Calculated properties

- tetragonal BaGaAlTe4 (P4/nbm, No. 125), (100)-oriented surface, 8.4 Å film: DFT-LDA (remark: doubtful: it includes the strain energy of another functional's geometry) surface energy σ 0.34 J m-2
- tetragonal Ti4TaRu3Al2 (P4mm, No. 99), (110)-oriented surface, 8.5 Å film: BEEF-vdW (remark: doubtful: it includes the strain energy of another functional's geometry) surface energy σ 2.03 J m-2
- monoclinic AlBN2 (Pc, No. 7), (010)-oriented surface, 11.3 Å film: HISS (remark: doubtful: it includes the strain energy of another functional's geometry) surface energy σ 2.47 J m-2
- Al2NP (R3m), (11-20) surface, 5.2 Å film: LAK (remark: doubtful: it includes the strain energy of another functional's geometry) surface energy σ 0.83 J m-2
- LiRhSe2 (P-3m1), (10-10) surface, 13.0 Å film: r2SCAN meta-GGA surface energy σ 0.81 J m-2
- hexagonal GdNiAl (P-62m, No. 189), (10-10)-oriented surface, 17.7 Å film: SevenNet-0 (machine-learned potential) surface energy σ 1.14 J m-2
- cubic Mg2ScPd (F-43m, No. 216), (110)-oriented surface, 4.7 Å film: DFT (PBEsol) surface energy σ 1.04 J m-2
- Zn3Se2Te (I-4m2), (100) surface, 8.2 Å film: MACE-MPA-0 (machine-learned potential) surface energy σ 0.24 J m-2
- Li2CdGe (Fm-3m), (110) surface, 6.7 Å film: DFT-LDA (remark: doubtful: it includes the strain energy of another functional's geometry) surface energy σ 0.81 J m-2
- rhombohedral Sc3C (R-3m, No. 166), (11-20)-oriented surface, 4.9 Å film: MACE-MPA-0 (machine-learned potential) surface energy σ 1.39 J m-2
- monoclinic FeBi2F8 (C2/m, No. 12), (010)-oriented surface, 3.7 Å film: r2SCAN+rVV10 (remark: doubtful: it includes the strain energy of another functional's geometry) surface energy σ 0.47 J m-2
- Hf6Sb2As (P-62m), (10-10) surface, 6.5 Å film: vdW-DF (remark: doubtful: it includes the strain energy of another functional's geometry) surface energy σ 1.26 J m-2
- tetragonal MgSc2Mn (P4/mmm, No. 123), (110)-oriented surface, 8.9 Å film: HSE06 hybrid DFT (remark: doubtful: it includes the strain energy of another functional's geometry) surface energy σ 0.79 J m-2
- trigonal CoAuAgSn2 (P3m1, No. 156), (11-20)-oriented surface, 8.7 Å film: vdW-DF2 (remark: doubtful: it includes the strain energy of another functional's geometry) surface energy σ 0.07 J m-2
- rhombohedral KTiS2 (R3m, No. 160), (11-20)-oriented surface, 5.3 Å film: HSE06 hybrid DFT (remark: doubtful: it includes the strain energy of another functional's geometry) surface energy σ 0.21 J m-2
- orthorhombic ordered Sb2Se1.5Te1.5 (Immm, No. 71), (010)-oriented surface, 6.0 Å film: HSE06 hybrid DFT (remark: doubtful: it includes the strain energy of another functional's geometry) surface energy σ 0.09 J m-2
- rhombohedral ordered Cd0.2Zn0.8S0.4Se0.6 (R3m, No. 160), (11-20)-oriented surface, 4.0 Å film: HSE06 hybrid DFT surface energy σ 0.28 J m-2
- rhombohedral Fe4CoGa2 (R-3m, No. 166), (0001)-oriented surface, 11.6 Å film: DFT (PBEsol) surface energy σ 2.98 J m-2
- tetragonal MgBeZn2O4 (I-42m, No. 121), (100)-oriented surface, 6.6 Å film: DFT (PBEsol) surface energy σ 2.76 J m-2
- tetragonal Ca4Pd2N (I4/mmm, No. 139), (100)-oriented surface, 4.7 Å film: r2SCAN meta-GGA (remark: doubtful: it includes the strain energy of another functional's geometry) surface energy σ 0.64 J m-2
- rhombohedral BeZn3S2Se2 (R3m, No. 160), (11-20)-oriented surface, 7.6 Å film: r2SCAN meta-GGA surface energy σ 0.46 J m-2
- hexagonal V2WB6 (P6/mmm, No. 191), (10-10)-oriented surface, 9.0 Å film: MACE-MPA-0 (machine-learned potential) surface energy σ 3.05 J m-2
- tetragonal UCuPO (P4/nmm, No. 129), (100)-oriented surface, 5.6 Å film: rVV10 surface energy σ 1.56 J m-2
- rhombohedral Sc4Ir3 (R-3m, No. 166), (0001)-oriented surface, 21.9 Å film: r2SCAN meta-GGA surface energy σ 1.14 J m-2